Computed values

Compound & Functional & Remark & σ(min. single-hop E$_{a}$) over void-adjacent sites (O$_{2}$ migration, q = 0) [eV] \\
\hline
molecular O$_{2}$ at an interstitial site in a-Ga-Zn-O (Ga:Zn atomic ratio 5:1) & DD-PBE0 & a learned potential made the glass; not checked against measurements; it may sooner change its charge at most sites; a lower hop is often missed; one hop doesn't show how mobile it is & 1.00 \\